Simulation summary

compound	space group	case	functional	electronic density of states near the Fermi level (within about 0.4 eV) [states/eV per atom]
Ta₂WC₃	P2₁/m, monoclinic	neutral point defect V_W, simulation box of 24 atoms	r2SCAN+SOC	0.278
TiNb3Li4	R-3m	under -1% of biaxial strain in the (111) plane	DFT-PBE	0.635
ZrCuSi₂	P4/nmm, tetragonal	point defect Ge_Si (8-fold site), 1-in-16 replacement	DFT-PBEsol	0.344
CoNiSi₄	P4/mmm, tetragonal	point defect Ru_Co, 1-in-4 replacement	DFT-PBEsol	0.237
Ru₃IrO₈	Pmmm, orthorhombic	-	DFT-PBE	0.606
IrCuAl₄	R3̄m, rhombohedral	point defect Ag_Ir, 1-in-4 replacement	DFT-PBE	0.378
Zr₄AlPb	P6̄m2, hexagonal	point defect Sc_Zr (next to 2 Al, 3 Pb and 6 Zr), 1-in-24 replacement	DFT-PBEsol	0.808
Au	-	-	DFT-r2SCAN	0.306